Simulation summary

Within harmonic transition-state theory on rev-vdW-DF2, the reaction RuCp2* → Ru(cyclo[CCHCHCHCH])(Cp)* + H* on Ru(0001) (remark: this method missed its lab check on barriers) is found to have a log10 k_fwd (s⁻¹) at 200 °C of 11.1, a log10 k_fwd (s⁻¹) at 300 °C of 11.3, a log10 k_fwd (s⁻¹) at 400 °C of 11.5, a common logarithm of the rate constant of the back reaction in s⁻¹ per site, at 300 °C and unit coverages of -10.7 and a log10 of the reaction probability per gas-surface collision at 300 °C of 0.0.

Within harmonic transition-state theory on RPBE//rev-vdW-DF2, the reaction Mo((CH3)3CN)2(N(CH3)2)2* → Mo(CH3C(CH2)(CH3)N)((CH3)3CN)(N(CH3)2)2* + H* on Mo(321) is found to have a log10 k_fwd (s⁻¹) at 200 °C of 7.9, a log10 k_fwd (s⁻¹) at 300 °C of 8.7, a log10 k_fwd (s⁻¹) at 400 °C of 9.4, a common logarithm of the rate constant of the back reaction in s⁻¹ per site, at 300 °C and unit coverages of 2.8 and a log10 of the reaction probability per gas-surface collision at 300 °C of -7.5.